Calculated properties

* thermal ALD of CuAl2 on Al/Cu-terminated θ-CuAl2(101) from Cu(acac)2, then AlCl3, then H2, doses: 10 Pa for 2 s then 100 Pa for 10 s then 100 Pa for 10 s, with 5 s purges, acac: acetylacetonate: a mean-field microkinetic model on optB88-vdW//rev-vdW-DF2 (worse than guessing on published processes) (remark: this model missed its lab check; growth from the precursor alone may be false; the precursor already loosens a ligand as it lands; the model has no sink for the precursor's carbon, so any that stays limits growth; some by-products' volatility is assumed; saturation is unsure, as dense layers rebuild the surface; no growth of CuAl2, with solid C favoured; that may be false, as this functional puts deposition too far uphill; not yet steady) net Al growth per cycle (200 °C) -0.18 atoms/nm², net Cu growth per cycle (200 °C) 0.082 atoms/nm², net Al growth per cycle (300 °C) 0.00 atoms/nm², net Cu growth per cycle (300 °C) 0.0094 atoms/nm²
* thermal ALD of RuAl on Al/Ru-terminated RuAl(110) from Ru(C6H6)(chd), then AlH3(N(CH3)3), doses: 10 Pa for 2 s then 100 Pa for 10 s, with 5 s purges, chd: 1,3-cyclohexadiene: a mean-field microkinetic model on RPBE//rev-vdW-DF2 (worse than guessing on published processes) (remark: this model missed its lab check; the model has no sink for the precursor's carbon, so any that stays limits growth; the cycles deposit an excess of the co-reactant's metal, with solid Al4C3 favoured; the co-reactant alone keeps depositing its own metal) net Al growth per cycle (200 °C) 300000 atoms/nm², net Ru growth per cycle (200 °C) 0.00 atoms/nm²
* Ti(CH3)Cl3/Al(CH3)3/H2 thermal ALD of Al3Ti (dosed in that order) on Al-terminated Al3Ti(110), doses: 10 Pa for 2 s then 100 Pa for 10 s then 100 Pa for 10 s, with 5 s purges: a mean-field microkinetic model on optB88-vdW//rev-vdW-DF2 (worse than guessing on published processes) (remark: this model missed its lab check; growth from the precursor alone may be false; the model has no sink for the precursor's carbon, so any that stays limits growth; saturation is unsure, as dense layers rebuild the surface; self-limited growth, off the film's composition, with solid TiC favoured) net Al growth per cycle (300 °C) 0.39 atoms/nm², net Ti growth per cycle (300 °C) 0.82 atoms/nm²
* thermal ALD of NiAl on Al-terminated NiAl(100) from Ni(EtCp)2, then Al(CH3)3, doses: 10 Pa for 2 s then 100 Pa for 10 s, with 5 s purges: a mean-field microkinetic model on r²SCAN+rVV10//rev-vdW-DF2 (worse than guessing on published processes) (remark: this model missed its lab check; the model has no sink for the precursor's carbon, so any that stays limits growth; saturation is unsure, as dense layers rebuild the surface; the cycles deposit an excess of the co-reactant's metal, with solid C favoured; the co-reactant alone keeps depositing its own metal) net Al growth per cycle (400 °C) 66 atoms/nm², net Ni growth per cycle (400 °C) 0.00 atoms/nm²